Calculated properties

## (101)-oriented alpha-cristobalite SiO2 with 4.9 Q3 Si-OH surface sites per nm², gain peak (mostly the bend of OH bonded to Hf and Si) in the infrared difference spectrum (after less before, reacting groups only, field normal to the surface, 20 cm-1 line width) of the step In-O-H* + HfCl4 → In-O-HfCl3* + HCl (earlier: InMe3 binds at O-H and loses Me as CH4, then H2O replaces the grafted group's Me with OH, releasing CH4 (twice)), 1.6 nm² cell
r2SCAN+rVV10 results
remark: such values missed their lab check in r2SCAN+rVV10; the product may have lower forms
harmonic normal-mode frequency: 1160 cm-1

## gallium monoarsenide, arsenic-gallium pair (As_{Ga}–Ga_{As}), charge -1, spin 1/2, about C3v symmetry, nucleus: As with 1 Ga at 2.49 Å and 3 As at 2.52 to 2.53 Å, part of the defect, 2.52 Å from the atom with the most spin
HSE06 results
remark: this charge is never the stable one; the isotropic part lacks core polarization; in a test radical the isotropic part was over 25% off the all-electron value
⁷⁵As A-tensor principal value closest to zero: 2009 MHz
⁷⁵As principal hyperfine coupling constant of intermediate magnitude: 2009 MHz
⁷⁵As hyperfine principal component A_zz (largest in magnitude): 2162 MHz

## amorphous-phase In2O3, O atom (bonded to 3 In; 2.83 Å from the defect) at an O vacancy holding one H (charge +1; as H on metal; the missing O was bonded to 4 In; nearest metals In at 2.1 Å, In at 2.1 Å, In at 2.4 Å, In at 2.5 Å and In at 3.5 Å)
HSE06 on r2SCAN geometries results
remark: such values missed their lab check; a learned potential made the glass
electric quadrupole coupling constant C_Q of the O-17 nucleus: 5.19 MHz

## cubic gold (space group No. 225), silver diffusing by the vacancy mechanism, on Au's site, paired with a vacancy of Au
PBEsol on r2SCAN geometries results
remark: not checked against measurements
3D migration barrier: 0.68 eV
energy of the highest solute–vacancy exchange transition state above the lowest-energy solute–vacancy pair: 0.67 eV
solute–vacancy binding energy (positive = attractive): -0.01 eV

## Ta substituting for Al at the coincidence interface of NiAl(110) with O-terminated α-quartz SiO2(0001), one solute atom per 1.74 nm², matched at 15:8 surface cells, rotated by 30°, SiO2 strained by 2.9% and 0.8%
PBEsol results
remark: not checked against measurements; an idealized interface, with no sites tried inside the SiO2; the partner has distorted
impurity segregation energy at the most favourable site with respect to a substitutional lattice site in bulk NiAl (negative = exothermic): -0.79 eV

## bare tetragonal SrTiO3(001), SrO-ended, ordered monolayer of the amine C8H19N (R-NH2 → RNH2*, R = octyl), 3.3 molecules per nm², 1 per cell
rev-vdW-DF2 results
gauche defect count of the molecular tails: 0 per cell
number of adsorbate–surface bonds averaged over the molecules: 2 per molecule
mean molecule–substrate nitrogen–strontium bond distance: 2.98 Å

## cubic ordered In0.25Al0.75P (space group No. 215), antimony replacing indium (Sb_{In}), an ordered alloy
G0W0 from r2SCAN + r2SCAN relaxation energies results
remark: the host's gap may be too narrow; not converged with the cell's size; not checked against measurements
double donor level (2+/+) above E_v: 1.31 eV
donor level (+/0) above E_v: 1.78 eV

## gas-phase protolysis MoCp2Cl2 + CH3OH → Mo(CH3O)CpCl2 + CpH
ωB97X-D3(BJ) results
S(products) − S(reactants) at 298 K and 1 bar: 44.7 J/(mol K)
ZPE contribution to the enthalpy of reaction: -9.2 kJ/mol

## stepped W(110) surface with a single Cr adatom at a close-packed step
transition-state theory on PBEsol with r2SCAN+rVV10's prefactor results
remark: the same calculation in r2SCAN+rVV10 missed its lab check on barriers; functionals disagree on its spin
on-terrace surface-diffusion hopping rate per path at 25 °C: 990 s⁻¹
on-terrace surface-diffusion hopping rate per path at 100 °C: 78000 s⁻¹
on-terrace surface-diffusion hopping rate per path at 250 °C: 1.2e+07 s⁻¹
on-terrace surface-diffusion hopping rate per path at 400 °C: 1.8e+08 s⁻¹

## aqueous oxidation of the Si-H bond of Si-H at a corner of a ten-atom cage cut from silicon and capped with H, as on a (111) face (a cluster model of silicon) by H2O2, 3 further explicit waters, etchant at 1 mol/L, an alternative to the lowest path found, one-step oxidation
ωB97M-V/SMD//B3LYP-D4 results
remark: this method missed its lab check
free energy of activation ΔG_act (25 °C, max. rise from reactants or any prior minimum): 150.2 kJ/mol

## 4H-carborundum, magnesium-magnesium pair (Mg_{Si}–Mg_{Si}), 4H polytype, charge 0, spin 2, on the hexagonal site of Si and the quasi-cubic site of Si, about C1 symmetry
DD-PBE0 on HSE06 geometries results
remark: a state with opposed spins is lower; the ground state is unsure
integrated spin density summed over all C sites: 3.64 electrons
integrated spin density summed over all Mg sites: 0.21 electrons
integrated spin density summed over all Si sites: 0.16 electrons

## gas-phase dissociative ionization e⁻ + AsH(NEtMe)2 → AsH(NEtMe) + NEtMe⁺ (rearranged) + 2 e⁻
r2SCAN-D4//ωB97X-D3(BJ) results
remark: not checked against measurements
thermodynamic energy threshold E_thr at 0 K: 7.34 eV

## a shorted capacitor of wurtzite Al0.67Sc0.33N (0001) between Ti-ended TiN(111) electrodes, 8 cation planes thick, ordered alloy with zigzag chains of the rarer cation, rock-salt TiN strained to fit the film, single domain, with 1/3 O added for each outermost cation at its top interface
LDA on r2SCAN+rVV10 geometries results
remark: not checked against measurements; the electrode is strained by up to 5.6%; an interface reacted; sensitive to spin; carriers spilled into the film in r2SCAN+rVV10, so barriers and fields reflect a pinned band edge, not the interface
shift in the average of the top and bottom electron barriers on switching the polarization from down to up: 0.26 eV

## tetragonal ordered Mg0.5Zn0.5Se (space group No. 115), gadolinium replacing zinc (Gd_{Zn}), an ordered alloy, with chemical potentials relative to the elements of 0 eV for Gd and 0 eV for Zn
r2SCAN+rVV10 with HSE06 band edges + a hydrogenic model with r2SCAN's band mass results
remark: the guest's 4f shell is frozen; not checked against measurements
defect formation energy at the valence band maximum (q = 0): -0.70 eV

## adsorbate-free Rh (111) facet, W atom (bonded to 6 Cl, and to Rh of the surface) of intact adsorbed WCl6, coverage 1.01 per nm²
RPBE ΔSCF on r2SCAN+rVV10 geometries results
remark: its lab check passed, but had no case like this; its calibration, in a metal, may not carry over; at best metastable, as a reacted form is lower; less sure for a transition metal in a compound
W 4f7/2 core-level binding energy relative to E_F (calibrated against one experimental peak): 32.44 eV

## amorphous Ga-Zn oxide (Ga:Zn = 5:1), Ga atom (bonded to 4 O; 3.73 Å from the defect) at an O vacancy with one H 2.0 Å away (charge -1; as H on metal; the missing O was bonded to 3 Ga; the metals nearest to the vacant site are Ga at 1.2 Å, Ga at 1.5 Å, Ga at 2.9 Å, Ga at 3.3 Å and Ga at 3.5 Å)
r2SCAN results
remark: not checked against measurements; a learned potential made the glass; metals trap two of the electrons; includes a lasting rearrangement of the glass; without the cell's charged background, about 0.2 eV higher per unit of positive charge; with the core hole its sign may differ
initial-state contribution to the Ga 1s binding energy shift from the average over Ga atoms in the defect-free film: -0.05 eV
initial-state chemical shift of the Ga 1s XPS binding energy from the same atom's defect-free value: 0.04 eV